{"compound": "monoclinic HfSSe", "space_group": "P2/m", "system": "-3% biaxial strain in the (100) plane", "method": "MACE-MPA-0+D3(BJ) (machine-learned potential)", "remark": "without LO-TO splitting", "top zone-centre optical mode [cm⁻¹]": 319}
{"compound": "trigonal VSnS4", "space_group": "P3m1", "system": "spins ferromagnetic", "method": "DFT (LDA)", "max. atomic spin moment ms [μ_B]": 0.958}
{"compound": "SnPbSSe", "system": "sheet", "method": "DFT (LDA)", "directional harmonic mean hole mass ⟨1/mh*⟩⁻¹ [m0]": 0.169}
{"compound": "tetragonal CsKMgS2", "space_group": "P-4m2", "method": "DFT-r2SCAN", "remark": "without LO-TO splitting", "top zone-centre optical mode [cm⁻¹]": 278}